Calculated properties

| Crystal | Space group | System | Method | Lattice constant a [Å] | Lattice constant c [Å] | Mean distance from the doped site to its 3 nearest neighbours [Å] | Change in volume per atom [%] |
|---|---|---|---|---|---|---|---|
| hexagonal BN | P-6m2 | S_N defect (site 2 of 2), 1-in-18 replacement | r2SCAN+rVV10 | 2.508 | 7.311 | 1.877 | 13.79 |